CaPt2AlGe (space group P4/nmm), neutral Al vacancy, 30-atom cell, from the pure elements
functional: r2SCAN meta-GGA
E_f: 2.46 eV

TaZrTiSe6, Sn_Ti defect in a sheet, 1 out of 4
functional: WC
work function: 5.11 eV

Ba4MnCuSi6 (space group Fmm2)
functional: r2SCAN+rVV10
remark: not the ground state
formation energy: -0.47 eV per atom

MgAg2SiSSe3 (space group Cm), (010) surface, 16.2 Å film
functional: SCAN+rVV10
electron affinity χ: 4.29 eV